DFT results

| Compound | Space group | System | Theory | Result |
|---|---|---|---|---|
| Mg16EuAl12 | I-43m | - | PBE+U | volume 20.4 Å³ per atom |
| VSnS4 | Cmmm | - | DFT-LDA | net magnetization 0.15 μ_B/atom |
| ordered Sc0.75Al0.25N | R-3m | -1% uniaxial strain along [11-20] | PET-OMat-S (machine-learned potential) | volume 10.7 Å³ per atom |
| CdMnSe2 | Pm | +2% biaxial strain in the (100) plane | PET-OMat-S (machine-learned potential) | volume 28.4 Å³ per atom |